Ag2NiCr2Se6 (space group C2/m) / r2SCAN meta-GGA / n(Ag 4d) per atom summed over filled states: 9.8 / occupied Ag 4d band center relative to the Fermi level: -3.95 eV / n(Ni 3d) per atom summed over filled states: 8.6 / occupied Ni 3d band center relative to the Fermi level: -2.74 eV / n(Cr 3d) per atom summed over filled states: 4.7 / occupied Cr 3d band center relative to the Fermi level: -2.30 eV
AuZn2Ga8 (space group C2/m) / r2SCAN meta-GGA / ΔH_f: 0.04 eV/atom
Cs2Mn3S4 (space group Ibam) / r2SCAN+rVV10 / calculated VBM–CBM gap: 2.24 eV
Sm3MnGaS7 (space group P63) / r2SCAN meta-GGA / abs(C_Q) for Ga: 2.23 MHz / highest ν_NQR(Ga): 1.12 MHz
LaYNBr3 (space group C2/m) / HSE06 hybrid DFT / calculated E_g^dir: 3.45 eV / bandgap calculated with spin–orbit coupling (SOC): 2.83 eV
Zn6GaAl5 (space group Cmmm) / r2SCAN meta-GGA / average net Bader charge per Zn atom: -0.35 e / average net Bader charge per Ga atom: -0.42 e / average net Bader charge per Al atom: 0.51 e
VMn4Co10Ga5 (space group R-3m) / r2SCAN meta-GGA / main component V_zz of the EFG tensor at V: 1.05 ×10²¹ V/m² / asymmetry parameter of the electric field gradient at V: 0.00 / abs(C_Q) for V: 1.32 MHz / highest ν_NQR(V): 0.282 MHz
Ba3Ce2(CO3)5F2 (space group C2/m) / r2SCAN+U / bandgap pressure coefficient α_P: -7.4 meV/GPa / calculated dE_g/d ln V: 0.53 eV / calculated volume deformation potential of the minimum direct band gap: 0.52 eV / d ln M/d ln V: 0.02 / K: 72.7 GPa
Y3P (space group Pnma) / r2SCAN+rVV10 / first-neighbor distance r(Y–P): 2.85 Å
ZnP3O9 (space group Cc) / r2SCAN meta-GGA / d ln M/d ln V: 0.09 / K: 39.8 GPa
Tl2CoBr4 (space group P21/m) / r2SCAN+U+rVV10 / calculated E_g^dir: 2.91 eV / bandgap calculated with spin–orbit coupling (SOC): 2.76 eV
FrTiPo2 (space group C2/c) / r2SCAN+rVV10 / c-axis hole mass m_h,c: 3.2 mₑ
NASICON CuTi2(PO4)3 / r2SCAN meta-GGA / n(O 2p) per atom summed over filled states: 5.0 / VBM-referenced center of mass of the occupied O 2p partial DOS: -5.49 eV
V3AuN (space group Pm-3m) / r2SCAN meta-GGA / average net Bader charge per V atom: 1.22 e / average net Bader charge per Au atom: -1.78 e / average net Bader charge per N atom: -1.88 e
MnPt6Au (space group P4/mmm) / r2SCAN meta-GGA / d ln M/d ln V: 0.59 / K: 231 GPa
Sr3CuZn3 (space group C2/m) / r2SCAN meta-GGA / plasma energy: 2.92 eV / root mean square (RMS) electron velocity on the Fermi surface: 3.55 ×10⁵ m/s / ρ_0λ product: 23.4 ×10⁻¹⁶ Ω m² / smallest intraband plasma frequency: 2.09 eV / maximum plasma frequency: 3.57 eV / ρλ along the most favorable axis: 17.0 ×10⁻¹⁶ Ω m²